| formula | space group | system | functional | remark | result |
|---|---|---|---|---|---|
| Ga4As2PSb | No. 82 | - | GFN1-xTB (tight binding) | - | minimum optical phonon frequency ω_min at the Γ point (imaginary modes negative) 55.38 1/cm |
| AsAt3 | No. 148 | P = 1.5 GPa | r2SCAN+D3(BJ) | - | atomic volume 37.0 Å³ per atom |
| TaPt8 | No. 139 | - | PET-OMat-S (machine-learned potential) | without LO-TO splitting | highest Γ-point phonon frequency 171 1/cm |
| Ga3VO7 | No. 160 | +2% equibiaxial strain in (11-20), other strain components zero | GFN1-xTB (tight binding) | - | ΔE vs. the undeformed cell 6.813 meV/atom; mean in-plane normal stress in the tension-positive convention 4.390 GPa |
| PdS | P42/mmc | - | r2SCAN meta-GGA | - | elastic stiffness c44 12.95 GPa; maximum zone-centre vibrational frequency of the computational cell 413.0 1/cm; VRH Poisson's ratio 0.409; polycrystalline P-wave velocity 4.788 km s⁻¹; aggregate shear-wave velocity V_S 1.880 km s⁻¹; Debye temperature from elastic wave velocities 238.4 K |
| CrTiWN3 | P3m1 | - | PET-OMat-S (machine-learned potential) | - | atomic volume 9.5 Å³ per atom |
| Sr2SnS4 | No. 40 | - | WC | doubtful: it includes the strain energy of another functional's geometry | E_f -1.45 eV/atom |
| K3PS3 | R3m | - | HSE06 hybrid DFT | - | mass density 2.054 g/cm³; mean nearest-neighbour distance 2.573 Å; lattice parameter a 10.43 Å; unit-cell parameter c 6.290 Å; mean K-site bond distance (CN = 14) 3.677 Å |
| In3AsSb2 | P3m1 | - | WC | - | calculated E_gap 0.00 eV |
| ScC2 | P6/mmm | - | HSE03 | - | density of electronic states g(E) within roughly 0.2 eV on either side of the Fermi level 0.256 states/eV per atom; mean Fermi speed 8.126 10⁵ m/s |
| Sr2Ag2AsPO8 | Amm2 | - | r2SCAN+D3(BJ) | - | atomic volume 14.4 Å³ per atom |
| B2PAs | No. 122 | - | EV93 | - | relative permittivity ε_r (electronic contribution, averaged over directions) 9.385; directionally averaged long-wavelength refractive index 3.064 |
| PbPdPt2O6 | No. 65 | - | LDA (VWN) | - | density of electronic states g(E) within roughly 0.2 eV on either side of the Fermi level 0.433 states/eV per atom |
| BaSrF2Br2 | No. 99 | - | DFT-LDA | doubtful: it includes the strain energy of another functional's geometry | E_f -3.39 eV/atom |
| CsRbLi2I4 | Imm2 | - | r2SCAN meta-GGA | - | atomic volume 41.7 Å³ per atom |
| Li2RhGa | No. 216 | - | rSCAN | - | density of electronic states g(E) within roughly 0.2 eV on either side of the Fermi level 0.316 states/eV per atom; mean Fermi speed 8.104 10⁵ m/s |